Simulation summary

Compound & Space group & Case & Method & Remark & Result \\
\hline
ordered InAs$_{0.25}$P$_{0.75}$ & P$\bar{4}$3m, cubic & Ru at an interstitial site ($\mathrm{Ru_{i}}$), atomically ordered alloy & DD-RSH-CAM & a lower state may be missing; this method missed its lab check on levels & full width at half maximum of the emission band at 300 K for hole capture at charge 0 0.30 eV \\
Cu & Fm-3m & O-P pair (interstitial O and P on Cu's site), 108-site supercell, 1.64 Å apart, sharing no host neighbours, O beside 4 Cu & DFT (r2SCAN) & - & excess relaxation volume of the pair over the two separated defects combined -0.3 Å3; max. displacement of a matrix atom 0.14 Å; O Bader charge -1.37 e; nearest O–Cu separation 2.09 Å; P Bader charge 0.38 e; nearest P–Cu separation 2.22 Å \\
4H-SiC (P63mc) doped with arsenic to 1.0×10²¹ cm⁻³ (2.08% of the carbon sites) & - & neutral impurity under periodic boundary conditions, hexagonal-layer site surrounded by 4 Si, site-symmetry group 3m, cell held at the undoped r2SCAN lattice, without spin-orbit coupling & TASK on r2SCAN geometries & the same calculation in HSE06 missed its lab check; another form is close in energy, and other methods may prefer it & free-carrier optical mass for light polarised along c (rigid-band host, equal electron concentration) 0.554 mₑ; m*$_{opt}$ ⊥ c (undoped host, rigid bands, same n) 0.371 mₑ \\
aqueous conversion of [Cu(C6H5N3)(H2O)5]²⁺ (octahedral, doublet, ligand bound by 1 ring N, protonated at ring N) to [Cu(C6H5N3)(H2O)4]²⁺ (square pyramidal, doublet, ligand bound by 1 ring N, protonated at ring N) & - & balanced by liquid water; ligand, in any protonation state: benzotriazole & PBE0-D3(BJ)/SMD//B3LYP-D4 with no outer waters & not checked against measurements; a structure keeps a stray imaginary mode & standard ΔG at 25 °C 2.4 kJ mol⁻¹ \\
EtOH adsorbed on hydroxylated α-Al2O3(0001), with 15.3 bridging OH per nm² & - & coverage 0.73 per nm², intact & r2SCAN+rVV10 & - & energy cost of deforming the surface to its adsorbed geometry 0.08 eV; molecular deformation energy on adsorption 0.04 eV; adsorbate-slab interaction energy, excluding deformation energies -0.90 eV; nonlocal vdW term of the adsorption energy -0.20 eV \\
zinc(II) oxide & - & vacancy–Sn defect pair ($\mathrm{Vac_{Zn}}$–$\mathrm{Sn_{Zn}}$), charge +1, spin 1/2, about C1 symmetry, nucleus: O with 4 Zn at 1.95 to 1.99 Å, 3.02 Å from the atom with the most spin & hybrid DFT (HSE06) & - & a$_{iso}$(¹⁷O) -4.19 MHz; oxygen-17 anisotropic hyperfine constant b, defined by A∥ = a + 2b -5.91 MHz; ¹⁷O C$_Q$ -0.61 MHz; η$_Q$ 0.67; atomic spin population (Voronoi partitioning) 0.032 electrons; site-projected net spin of s character (PAW sphere) 0.001 electrons \\
TiO$_2$ in the rutile structure & - & (100) film strained 25% of the way to the lattice of SnO2, space group Pnn2, the ideal rutile cell's axes & DFT (PBEsol) & not checked against measurements; functionals disagree on how polar it is; undoped rutile TiO2 comes out much too soft & average polar displacement of Ti along a 0.000 Å; b component of the average Ti polar displacement 0.000 Å; average c-axis polar displacement of titanium atoms 0.121 Å \\
bare Ru(0001) & - & N atom (bonded to 2 C and Ta; one of 2 alike) of intact adsorbed Ta(NMe2)5, coverage 0.99 per nm² & r2SCAN ΔSCF on r2SCAN+rVV10 geometries & not checked against measurements; at best metastable, as a reacted form is lower; the hole is probably overscreened in this small cell; a charge-transfer final state, so the main line may lie higher & core-level N 1s binding-energy shift (relative to N bonded to 2 C and Ta in gaseous Ta(NMe2)5, 1.44, 1.45 and 2.03 Å from its heavy neighbours, after adding the adsorbate-free surface's work function) 0.09 eV; final-state (screening) part of the N 1s shift (relative to N bonded to 2 C and Ta in gaseous Ta(NMe2)5, 1.44, 1.45 and 2.03 Å from its heavy neighbours, after adding the adsorbate-free surface's work function) -1.76 eV \\
polar orthorhombic (Pca21) Hf$_{0.5}$Zr$_{0.5}$O$_2$ with La on 6.25% of the cation sites and Ta on 6.25% of the cation sites & - & (001)-oriented film, ε = 0% (biaxial), one Hf$_{14}$Zr$_{14}$La$_2$Ta$_2$O$_{64}$ special quasirandom structure, monodomain, x1 along the long cell axis, x3 along P referenced to fluorite & r2SCAN+rVV10 & - & clamped-ion piezoelectric constant e33 0.64 C/m²; internal-relaxation part of the piezoelectric stress coefficient e33 -2.33 C/m²; elastic stiffness coefficient C33, clamped-ion contribution 432 GPa \\
gaseous Zn(OH)2 & - & - & PBE0-D3(BJ) & - & dipole moment of the molecule, μ 1.75 D; highest occupied molecular orbital (HOMO) energy -8.49 eV; calculated E$_{gap}$ (HOMO-LUMO) 7.27 eV; ZPE 67.9 kJ mol⁻¹; absolute entropy at 298 K (standard state) 291 J/(mol K); ω of the strongest IR band (harmonic) 770 cm⁻¹ \\
single carbon atom substituted into the molybdenum lattice 2.5 Å beneath the (111) face & - & C moves off-site on relaxation & RPBE on rescaled rev-vdW-DF2 geometries & the same calculation in rev-vdW-DF2 missed its lab check on pure metals; metastable, as a structure with a displaced host atom lies over 1 eV lower & substitutional defect formation energy (μ_C from gaseous CH$_4$ minus 2 H$_2$, μ_Mo from bulk solid Mo) 3.76 eV; energy change on moving the impurity to this site from an equivalent site 5.2 Å below the surface -0.36 eV \\
isolated neutral Zn–Mo diatomic system & - & lowest electronic state found, head-on collision, vs. center-of-mass energy & scalar-relativistic ωB97M-V & not checked against measurements & classical turning point at 1 eV 2.162 Å; classical turning point at 3 eV 1.945 Å; classical turning point at 10 eV 1.641 Å; classical turning point at 30 eV 1.353 Å; classical turning point at 100 eV 1.066 Å; classical turning point at 300 eV 0.825 Å \\
cleavage of hydrogen from surface-bound CH$_3$NCH, with CH$_2$NCH and H both staying adsorbed, on NiSi$_2$(111) terminated by silicon & - & - & RPBE//rev-vdW-DF2 & - & barrier height from the adsorbed reactant to the transition state 1.19 eV \\
free-standing fluorite (Fm-3m) CeO$_2$(110) slab with 8 cation layers & - & 1 NH$_3$ adsorbed on each surface per 42 Å² cell & r2SCAN+rVV10 & the same calculation in HSE06 missed its lab check; sensitive to the arrangement of H; the k-mesh can miss a band edge & IE from the bulk valence band edge (two-face mean) 4.89 eV \\
monoclinic hafnium dioxide & P2$_1$/c, monoclinic & substitutional P impurity at the O site ($\mathrm{P_{O}}$), 3-fold Hf-coordinated O site, mean distance 2.08 Å, total magnetic moment 0 μB for q = +5 and 1 μB for q = +4, metastable configuration for q = +4 & DD-r2SCAN & it has rearranged away from the named sites; one charge is never the lowest (negative U) & (+5/+4) defect level above the top of the valence band 3.45 eV; (+5/+4) defect level below the bottom of the conduction band 3.13 eV \\
beta-trisilicon tetranitride & P6$_3$/m, hexagonal & Si–Mg defect pair ($\mathrm{Si_{N}}$–$\mathrm{Mg_{Si}}$), charge +1, Cs symmetry, atom: the defect's Si, with 3 N as neighbours & DFT (r2SCAN) & - & on-site IFC along the stiffest principal axis (rest of the lattice fixed) 18.4 eV/Å²; intermediate principal value of the onsite force-constant tensor Φ$_{ii}$ (all other atoms clamped) 14.8 eV/Å²; on-site force constant along the softest direction (all other atoms fixed) 6.71 eV/Å² \\